Simulation summary

Sc6ZrNb [Pmm2]
functional: MACE-MPA-0 (machine-learned potential)
Hill-averaged shear modulus GH: 44.55 GPa
VRH Young's modulus: 109.3 GPa
ν_VRH: 0.227
longitudinal acoustic velocity (polycrystalline average): 5.484 km/s
transverse sound velocity vt of the polycrystalline aggregate: 3.259 km/s
Debye characteristic temperature from elastic data: 380.8 K